Calculated properties

Q: What does r2SCAN give for Mg3Mo2WRh6 [Cmmm]?
A: The mean distance from Mo to its 12 nearest neighbours is 2.739 Å.

Task: estimate the r2SCAN result for Mg3MoW2Rh6 [Cmmm, #65].
Answer: mean distance from Mo to its 12 nearest neighbours 2.736 Å

Task: estimate the PBEsol result for Mo2WMn6Pt3 [C2/m, #12].
Answer: mean distance from Mo to its 12 nearest neighbours 2.632 Å and mean distance from W to its 12 nearest neighbours 2.635 Å